Computed values

Formula, Space group, System, Method, Remark, eQV_zz/h at the ¹⁷O nucleus [MHz], Spin-up minus spin-down electron count in the atom's Voronoi cell [electrons]
alpha-quartz silicon(IV) oxide, P3221, "defect pair of boron substituting for silicon and phosphorus substituting for silicon (BSi–PSi), charge -1, spin 1/2, about C1 symmetry, nucleus: O with 1 Si at 1.60 Å and 1 P at 1.75 Å, 1.75 Å from the atom with the most spin", r²SCAN on HSE06 geometries, this charge is never the stable one, -6.04, 0.179
baddeleyite-type hafnium(IV) oxide, -, "manganese substituting for hafnium (MnHf), charge +1, spin 2, about C1 symmetry, nucleus: O with 1 Mn at 1.93 Å and 2 Hf at 2.14 to 2.24 Å, 1.93 Å from the atom with the most spin", r²SCAN on HSE06 geometries, the ground state is unsure, -4.70, 0.089